Calculated properties

At the r²SCAN+rVV10//rev-vdW-DF2 level, Ru(dmbd)(CO)3 adsorbed on Al-terminated RuAl(100) precovered with 14.9 Al per nm² (1.61 nm² cell, dmbd: 2,3-dimethylbutadiene) (remark: the same calculation in rev-vdW-DF2 missed its lab check on clean surfaces; the surface itself rearranges; an adsorbed state may be short-lived; the layer is metastable) shows an adsorption energy (negative if bound) of -2.51 eV and a change in adsorption energy from the clean surface (positive if weaker) of -1.27 eV.